{"formula": "Gd3Y5O12", "sg": "P1", "xc": "DFT-r2SCAN", "shear modulus [GPa]": 63, "Young's modulus [GPa]": 165}
{"formula": "Mg3MnScN4", "sg": "No. 26", "xc": "DFT-r2SCAN", "density [g/cm³]": 3.58, "energy above competing phases [meV/atom]": 143, "cohesive energy [eV/atom]": 4.52, "states at Fermi level [per eV per atom]": 0.08}
{"formula": "Ti3CrN", "sg": "Pm-3m", "xc": "DFT-r2SCAN", "density [g/cm³]": 4.94, "energy above competing phases [meV/atom]": 116, "cohesive energy [eV/atom]": 5.22, "states at Fermi level [per eV per atom]": 0.79}
{"formula": "Au2IrO3", "sg": "No. 12", "xc": "DFT-r2SCAN", "energy of formation [eV/atom]": -0.32}
{"formula": "Ti7Ru4Os5Sb4", "sg": "No. 160", "xc": "DFT-r2SCAN", "density [g/cm³]": 11.14, "energy above competing phases [meV/atom]": 46, "cohesive energy [eV/atom]": 6.06}
{"formula": "GaRhF6", "sg": "No. 148", "xc": "DFT-r2SCAN", "density [g/cm³]": 5.13, "energy above competing phases [meV/atom]": 25, "cohesive energy [eV/atom]": 4.03}
{"formula": "SrPt3Se4", "sg": "Pm-3n", "xc": "r2SCAN+rVV10", "volume [Å³/atom]": 21.4}
{"formula": "B3NO6", "sg": "No. 5", "xc": "DFT-r2SCAN", "energy of formation [eV/atom]": -1.87}